Calculations on the (100) surface of Co2P (Pnma) with DFT (r2SCAN) yield an electron work function of 4.17 eV.

With DFT (r2SCAN), we obtain for the (01$\bar{1}$2) face of CS$_{4}$Ti$_{5}$ (#166) an electron work function of 4.08 eV.

With DFT (r2SCAN), we obtain for the (111) surface of DyNiB4 (I4/mmm) (no spin) an electron work function of 4.24 eV.

With DFT (r2SCAN), we obtain for the (110) face of Cu$_{2}$In$_{2}$Pd$_{5}$ (#123) an electron work function of 4.46 eV.

Calculations on the (103) face of BiNd$_{2}$O$_{2}$ (#139) with r²SCAN+rVV10 yield an electron work function of 3.57 eV.

With DFT (r2SCAN), we obtain for the (201) face of AuO (#131) an electron work function of 5.81 eV.

Calculations on the (100) surface of WMo2Sb4AsTe2 (I4/mmm) with r²SCAN+rVV10 yield an electron work function of 4.67 eV.

With DFT (r2SCAN), we obtain for the (221) face of AuRa (#221) an electron work function of 2.37 eV.

Calculations on the (310) surface of Mg3GeN (Pm-3m) with DFT (r2SCAN) yield an electron work function of 3.45 eV.

Calculations on the (311) face of Al$_{2}$NZr$_{6}$ (#225) with DFT (r2SCAN) yield an electron work function of 3.59 eV.

Calculations on the (112) face of Ag$_{3}$GaIn$_{8}$ (#89) with DFT (r2SCAN) yield an electron work function of 4.05 eV.

Calculations on the (10$\bar{1}$1) face of TiW$_{3}$ (#166) with DFT (r2SCAN) yield an electron work function of 3.84 eV.

With DFT (r2SCAN), we obtain for the (010) face of Ca$_{3}$N$_{3}$Re (#63) an electron work function of 1.73 eV.

With DFT (r2SCAN), we obtain for the (111) face of HfNi$_{3}$ (#221) (NSP calculation) an electron work function of 4.68 eV.

With r²SCAN+rVV10, we obtain for the (130) face of AlPtSc (#63) an electron work function of 4.10 eV.

Calculations on the (101) face of Fe$_{2}$Pd (#71) with DFT (r2SCAN) yield an electron work function of 4.09 eV.

Calculations on the (103) face of CaP$_{2}$Rh$_{2}$ (#139) with DFT (r2SCAN) yield an electron work function of 3.66 eV.

With r²SCAN+rVV10, we obtain for the (100) face of pyrite-type AuSb$_{2}$ an electron work function of 4.62 eV.

With DFT (r2SCAN), we obtain for the (130) face of AlGaSiY (#63) an electron work function of 4.20 eV.

With DFT (r2SCAN), we obtain for the (123) face of Mg$_{11}$Tm$_{3}$ (#71) an electron work function of 3.65 eV.

With DFT (r2SCAN), we obtain for the (100) surface of GdFeNi4 (Cmmm) an electron work function of 3.87 eV.

In the lab, ZrSi2 (Cmcm) shows a work function of 3.95 eV. Calculations on the (201) surface of ZrSi2 (P42/nmc) with DFT (r2SCAN) yield an electron work function of 4.45 eV.

With DFT (r2SCAN), we obtain for the (211) face of MoW$_{3}$ (#225) an electron work function of 4.23 eV.

With r²SCAN+rVV10, we obtain for the (11$\bar{3}$) face of Al$_{6}$Si$_{2}$Zn (#12) an electron work function of 4.21 eV.